Simulation summary

[DFT-r2SCAN] ordered SrIn3.5Ga0.5 in P-4m2: mean atomic volume = 28.4 Å^3/atom
[r2SCAN+rVV10] Sn4BiSbTe2 in P2/m: mean atomic volume = 30.3 Å^3/atom